DFT results

We ran r2SCAN+rVV10 on zirconium disulfide (ZrS2) (P-3m1) (1T, (0001)[-1100] shear deformation, relaxed-stress conditions for all other components) (remark: the indices depend on the axes' setting, which may be turned 180° about c from the usual one) and found that its shear stress (true) at 17.5% applied shear strain is 0.79 GPa.
When an ordered alloy formed by replacing 1 out of every 8 N atoms with Sb in aluminum nitride (AlN) (P63mc) (hexagonal wurtzite, P3m1-symmetric Al8N7Sb cell with no net charge, shear deformation in the (10-10)[-12-10] system, otherwise stress-free) is calculated with RPBE, the shear stress (true) at 17.5% applied shear strain is 8.33 GPa and the shear stress (true) at 19.2% applied shear strain is 8.21 GPa.
When gallium antimonide (GaSb) (F-43m) (shear plane (111), shear direction [11-2], constant isotropic confining pressure 8 GPa, all other stresses relaxed, stress and strain zeroed after pressurization) is calculated with PBEsol, the shear stress (true) at 21% applied shear strain is 2.26 GPa.
When vanadium nitride (VN) (Fm-3m) (pure shear stress on the (110) plane in the [1-10] direction) is calculated with RPBE (remark: in r2SCAN the structure is unstable, or nearly so, even before it's strained), the shear stress (true) at 1.4% applied shear strain is 2.86 GPa, the shear stress (true) at 3.5% applied shear strain is 7.13 GPa, the shear stress (true) at 7% applied shear strain is 13.5 GPa, the shear stress (true) at 10.5% applied shear strain is 18.6 GPa, the shear stress (true) at 14% applied shear strain is 21.9 GPa and the shear stress (true) at 17.5% applied shear strain is 23.6 GPa.
When AlTi2N (P63/mmc) (MAX phase, relaxed shear along [1-100] on (0001)) is calculated with r2SCAN, the shear stress (true) at 13.1% applied shear strain is 12.6 GPa, the shear stress (true) at 13.6% applied shear strain is 12.5 GPa and the shear stress (true) at 14% applied shear strain is 12.1 GPa.
When ceria (CeO2) (Fm-3m) (CaF2-type, under pure shear stress on (001) along [100]) is calculated with RPBE (remark: past the first instability in r2SCAN), the shear stress (true) at 28% applied shear strain is 9.76 GPa, the shear stress (true) at 31.5% applied shear strain is 10.4 GPa, the shear stress (true) at 35% applied shear strain is 10.8 GPa, the shear stress (true) at 38.5% applied shear strain is 11.0 GPa, the shear stress (true) at 42% applied shear strain is 10.9 GPa and the shear stress (true) at 45.5% applied shear strain is 10.7 GPa.
When nickel monoaluminide (NiAl) (Pm-3m) (pure shear stress on the (110) plane in the [1-10] direction) is calculated with PBEsol, the shear stress (true) at 1.4% applied shear strain is 0.55 GPa, the shear stress (true) at 3.5% applied shear strain is 1.34 GPa, the shear stress (true) at 7% applied shear strain is 2.54 GPa, the shear stress (true) at 10.5% applied shear strain is 3.59 GPa, the shear stress (true) at 14% applied shear strain is 4.56 GPa and the shear stress (true) at 17.5% applied shear strain is 5.48 GPa.
When TaN (P-6m2) (WC-type structure, in shear on (11-20) along [0001], other stresses relaxed) is calculated with PBEsol (remark: past the first instability in r2SCAN), the shear stress (true) at 17.5% applied shear strain is 34.1 GPa, the shear stress (true) at 21% applied shear strain is 36.2 GPa, the shear stress (true) at 23% applied shear strain is 36.7 GPa, the shear stress (true) at 24.5% applied shear strain is 36.5 GPa, the shear stress (true) at 26.2% applied shear strain is 35.4 GPa and the shear stress (true) at 28% applied shear strain is 33.4 GPa.
We ran r2SCAN on nickel disilicide (NiSi2) (Fm-3m) (CaF2-type, under pure shear stress on (001) along [110]) (remark: past the first instability in r2SCAN) and found that its shear stress (true) at 31.5% applied shear strain is 19.1 GPa, its shear stress (true) at 35% applied shear strain is 20.2 GPa, its shear stress (true) at 38.5% applied shear strain is 21.0 GPa and its shear stress (true) at 39.4% applied shear strain is 21.1 GPa.
We ran RPBE on aluminum antimonide (AlSb) (F-43m) (pure shear stress on the (111) plane in the [-1-12] direction) and found that its shear stress (true) at 1.4% applied shear strain is 0.35 GPa, its shear stress (true) at 3.5% applied shear strain is 0.88 GPa, its shear stress (true) at 7% applied shear strain is 1.83 GPa, its shear stress (true) at 10.5% applied shear strain is 2.83 GPa, its shear stress (true) at 14% applied shear strain is 3.85 GPa and its shear stress (true) at 17.5% applied shear strain is 4.83 GPa.
We ran r2SCAN on AlP (F-43m) (in shear on (111) along [-1-12], other stresses relaxed) and found that its shear stress (true) at 21% applied shear strain is 10.9 GPa and its shear stress (true) at 24.5% applied shear strain is 12.8 GPa.
When Ga2O3 (R-3c) (corundum-type structure, in shear on (0001) along [1-100], other stresses relaxed) is calculated with PBEsol, the shear stress (true) at 21% applied shear strain is 9.54 GPa, the shear stress (true) at 24.5% applied shear strain is 9.42 GPa and the shear stress (true) at 28% applied shear strain is 9.14 GPa.
When titanium disilicide (TiSi2) (Cmcm) (C49 structure with a < c < b, shear stress on (010) along [100] only, all other components zero) is calculated with r2SCAN (remark: past the first instability in r2SCAN), the shear stress (true) at 21% applied shear strain is 17.1 GPa, the shear stress (true) at 22.8% applied shear strain is 16.9 GPa and the shear stress (true) at 24.5% applied shear strain is 14.1 GPa.
When platinum dialuminide (PtAl2) (Fm-3m) (CaF2-type, under pure shear stress on (111) along [1-10]) is calculated with r2SCAN (remark: past the first instability in r2SCAN), the shear stress (true) at 10.5% applied shear strain is 3.15 GPa, the shear stress (true) at 11.4% applied shear strain is 3.23 GPa, the shear stress (true) at 12.2% applied shear strain is 3.21 GPa and the shear stress (true) at 14% applied shear strain is 2.83 GPa.
We ran r2SCAN on boron arsenide (BAs) (F-43m) (shear plane (111), shear direction [11-2], constant isotropic confining pressure 8 GPa, all other stresses relaxed, stress and strain zeroed after pressurization) and found that its shear stress (true) at 1.4% applied shear strain is 1.80 GPa, its shear stress (true) at 3.5% applied shear strain is 4.37 GPa, its shear stress (true) at 7% applied shear strain is 8.30 GPa, its shear stress (true) at 10.5% applied shear strain is 11.7 GPa, its shear stress (true) at 14% applied shear strain is 14.3 GPa and its shear stress (true) at 17.5% applied shear strain is 16.2 GPa.
When titanium dioxide (TiO2) (I41/amd) (anatase, shear system (010)[100], all other stress components zero) is calculated with RPBE (remark: past the first instability in r2SCAN), the shear stress (true) at 36.8% applied shear strain is 16.8 GPa.